Q: What does RPBE//r2SCAN+rVV10 give for the reaction O-WF5* + H2O2 → O-WF4(OOH)* + HF (co-reactant's ligand exchange; following O-H* + WF6 → O-WF5* + HF; the grafted W is bonded to one O of the surface) on silanol-terminated SiO2(101) in the α-cristobalite structure, αOH = 4.9 OH/nm² (single silanols only) (1.63 nm² supercell) (remark: not checked against measurements)?
A: The E_ads of the unreacted molecule (negative = bound) is -0.33 eV, the E(separated products) − E(separated reactants) is 0.46 eV, the E(separated products, best site found) − E(separated reactants) is 0.20 eV, the pre-desorption reaction energy, from separated reactants to adsorbed products is 0.92 eV and the energy needed to release the adsorbed product into the gas phase is -0.45 eV.

Task: estimate the r2SCAN+rVV10 result for the reaction H2O(g) → OH* + H* (dissociative adsorption) at neighbouring atoms of two dimers in one row (bare Si and bare Si) on adsorbate-free Si(001)-(2×1) (2.36 nm² supercell) (remark: not checked against measurements).
Answer: E_ads of the unreacted molecule (negative = bound) -0.94 eV

Task: estimate the ωB97M-V//r2SCAN+rVV10 with a CCSD(T) cluster correction result for the etch step (*N)2(*NH)SiF + H2O(g) → (*N)(*NH)SiF(OH) + *NH (H2O breaking the Si-N back bond (to *N)) on β-Si3N4(0001) terminated with 6.0 NH2/nm² and 6.0 NH/nm² (1.50 nm² supercell) (remark: not checked against measurements).
Answer: adsorption energy E_ads prior to reaction, with negative values for exothermic adsorption -0.41 eV and reaction energy relative to the separated reactants 0.41 eV

Task: estimate the r2SCAN+rVV10 result for the reaction Ge2H6(g) → GeH3* + GeH3* (dissociative adsorption) at two neighbouring rebonded atoms at a step's foot (bare Ge and bare Ge) on otherwise H-covered Si(001)-2×1 with rebonded SB steps (4.73 nm² cell) (remark: not checked against measurements).
Answer: E_ads of the unreacted molecule (negative = bound) -0.51 eV and reaction energy from separated reactants to product -2.36 eV